{"formula": "Ca3Cd4In2", "sg": "C2/m", "case": "on the lattice of Ca3Ag4In2", "xc": "r2SCAN", "mean distance to the closest neighbouring atom [Å]": 2.927, "d_avg (Cd site to first-shell neighbours) [Å]": 3.065}
{"formula": "PbGa2Se2Te2", "sg": "Cccm", "case": "on the lattice of BaGa2Se2Te2", "xc": "PBEsol", "mean distance to the closest neighbouring atom [Å]": 2.638, "mean Pb-site bond distance (CN = 8) [Å]": 3.424}
{"formula": "Cs2SrTe2O8", "sg": "R-3m", "case": "on the lattice of Cs2SrSe2O8", "xc": "HSE06", "mean distance to the closest neighbouring atom [Å]": 2.023}
{"formula": "BaKBiTe3", "sg": "P2_1/m", "case": "on the lattice of BaAgBiTe3", "xc": "r2SCAN", "mean distance to the closest neighbouring atom [Å]": 3.128, "mean K-site bond distance (CN = 6) [Å]": 3.289}
{"formula": "InGa2", "sg": "I4/mmm", "case": "+3% biaxial strain in the (001) plane, other dimensions held", "xc": "r2SCAN", "remark": "doubtful: the k-mesh, or the interpolation on it, may be too coarse", "mean distance to the closest neighbouring atom [Å]": 2.970, "smallest first-neighbour distance of gallium [Å]": 2.864, "longest Ga–neighbour distance in the first coordination sphere [Å]": 3.483}
{"formula": "Fe3Cd2B2", "sg": "Cmmm", "case": "on the lattice of Fe3Al2B2", "xc": "PBEsol", "mean distance to the closest neighbouring atom [Å]": 2.047, "mean Cd-site bond distance (CN = 14) [Å]": 2.641}
{"formula": "zinc-blende MgSe", "sg": "F-43m", "case": "+2.25% shear strain between [001] and [110]", "xc": "HSE06", "mean distance to the closest neighbouring atom [Å]": 2.571, "smallest first-neighbour distance of magnesium [Å]": 2.571, "longest Mg–neighbour distance in the first coordination sphere [Å]": 2.585}
{"formula": "Pt2CoPdNi4Si4", "sg": "Amm2", "case": "+1% biaxial strain in the (001) plane, other dimensions held", "xc": "r2SCAN", "mean distance to the closest neighbouring atom [Å]": 2.299, "smallest first-neighbour distance of platinum [Å]": 2.343, "longest Pt–neighbour distance in the first coordination sphere [Å]": 3.002}